Computed values

formula  system  method  remark  ¹¹⁵In isotropic hyperfine coupling constant [MHz]  ¹¹⁵In A-tensor principal value (smallest by absolute value) [MHz]  intermediate-magnitude principal value of the ¹¹⁵In hyperfine tensor [MHz]  principal value of A(¹¹⁵In) with the largest magnitude [MHz]
low-density amorphous InGaZnO4 (5.24 g/cm³)  In atom (neighbours O at 2.05, 2.09 and 2.14 Å; nearest metal Zn at 3.03 Å; 3.3 Å from the defect) with the most spin in its sphere at an O vacancy holding one H (charge 0; as H on metal; the missing O was bonded to 2 In and 2 Zn; nearest metals Zn at 1.8 Å, Zn at 2.0 Å, Ga at 3.3 Å, In at 3.3 Å and In at 3.4 Å)  HSE06 on r²SCAN geometries  not checked against measurements; a learned potential made the glass; it may ionize in a larger cell; this method's Ga and In couplings were 30 to 70% too small in two measured radicals; the isotropic part lacks core polarization; this form is never the stable one in HSE06  5640  5560  5566  5793
amorphous phase of In-Ga-Zn-O with 4:1:1 cation stoichiometry  In atom (neighbours O at 2.04, 2.09, 2.12, 2.16 and 2.37 Å; nearest metal In at 2.98 Å; 2.83 Å from the defect) at an O vacancy holding one H (charge 0; as H on metal; the missing O was bonded to 3 In; nearest metals In at 1.9 Å, In at 2.3 Å, In at 2.8 Å, In at 3.1 Å and Ga at 3.1 Å)  HSE06 on r²SCAN geometries  not checked against measurements; a learned potential made the glass; the structure isn't a minimum in HSE06; this method's Ga and In couplings were 30 to 70% too small in two measured radicals; the isotropic part lacks core polarization; this form is never the stable one in HSE06  110  105  106  118
amorphous In-Zn oxide (In:Zn = 5:1)  In atom (neighbours O at 2.04, 2.04 and 2.15 Å; nearest metal Zn at 3.13 Å; 2.71 Å from the defect) with the most spin in its sphere at an O vacancy holding one H (charge 0; as H on metal; the missing O was bonded to 4 In; nearest metals In at 1.8 Å, In at 2.4 Å, In at 2.7 Å, In at 2.7 Å and Zn at 3.4 Å)  r2SCAN  not checked against measurements; a learned potential made the glass; it may ionize in a larger cell; this method's Ga and In couplings were 30 to 70% too small in two measured radicals; the isotropic part lacks core polarization; this form is never the stable one in HSE06  3368  3276  3277  3551
non-crystalline In-Ga oxide of metal composition In:Ga = 3:1  In atom (neighbours O at 2.14, 2.14, 2.16, 2.21, 2.22 and 2.25 Å; nearest metal In at 2.99 Å; 2.77 Å from the defect) at an O vacancy with one H 3.9 Å away (charge 0; as H on metal; the missing O was bonded to 1 In and 2 Ga; the metals nearest to the vacant site are Ga at 1.4 Å, In at 2.2 Å, In at 2.5 Å, In at 2.6 Å and In at 3.6 Å)  HSE06 on r²SCAN geometries  not checked against measurements; a learned potential made the glass; this method's Ga and In couplings were 30 to 70% too small in two measured radicals; the isotropic part lacks core polarization; this form is never the stable one in HSE06  48.3  45.4  45.8  53.7
non-crystalline In-Zn oxide of metal composition In:Zn = 1:5  In atom (neighbours O at 2.13, 2.13, 2.15, 2.19 and 2.20 Å; nearest metal Zn at 2.96 Å; 5.37 Å from the defect) at an O vacancy with one H 2.0 Å away (charge 0; as H on metal; the missing O was bonded to 4 Zn; the metals nearest to the vacant site are Zn at 1.9 Å, Zn at 1.9 Å, Zn at 2.3 Å, Zn at 2.4 Å and Zn at 3.4 Å)  r2SCAN  not checked against measurements; a learned potential made the glass; it may ionize in a larger cell; this method's Ga and In couplings were 30 to 70% too small in two measured radicals; the isotropic part lacks core polarization; this form is never the stable one in HSE06  65.9  65.0  65.1  67.8
non-crystalline In-Ga oxide of metal composition In:Ga = 1:5  In atom (neighbours O at 2.05, 2.06, 2.08, 2.12 and 2.57 Å; nearest metal In at 3.04 Å; 2.8 Å from the defect) at an O vacancy with one H 2.8 Å away (charge 0; as H on metal; the missing O was bonded to 1 In and 2 Ga; the metals nearest to the vacant site are Ga at 2.1 Å, In at 2.2 Å, Ga at 2.6 Å, In at 2.8 Å and Ga at 3.2 Å)  r2SCAN  not checked against measurements; a learned potential made the glass; this method's Ga and In couplings were 30 to 70% too small in two measured radicals; the isotropic part lacks core polarization; this form is never the stable one in HSE06  640  616  622  682